Simulation summary

With DFT (PBEsol), we obtain for ordered TaGa₀.₅Al₀.₅ [Pmmm] (biaxially strained by -2.25% in the (001) plane) a V/N of 15.8 Å^3/atom. With DFT (r2SCAN), we obtain for ordered In₀.₂₅Ga₀.₇₅As₀.₇₅Sb₀.₂₅ [Cm] a V/N of 25.7 Å^3/atom. With MACE-MPA-0 (machine-learned potential), we obtain for the calcium copper oxide CaCu₂O₂ [I4₁/amd] (uniaxial strain ε = -0.8% along [110]) a V/N of 13.5 Å^3/atom. With rev-vdW-DF2, we obtain for ordered W₀.₅Mo₀.₅Se₀.₅S₀.₅Te [P3m1] (uniaxial strain ε = +0.8% along [112̄0]) a V/N of 22.1 Å^3/atom. With DFT (PBEsol), we obtain for the yttrium lutetium oxide YLuO₃ [R3c] (uniaxial strain ε = +0.75% along [112̄0]) a V/N of 13.9 Å^3/atom. Calculations on CrNbMo2C2 [P3m1] with DFT (PBEsol) yield a V/N of 12.0 Å^3/atom. With DFT (PBEsol), we obtain for the hafnium niobium nitride HfNb₂N₃ [P3̄m1] a V/N of 10.8 Å^3/atom. Calculations on Ti2WNbRu4 [Pmmm] with DFT (r2SCAN) yield a V/N of 14.8 Å^3/atom.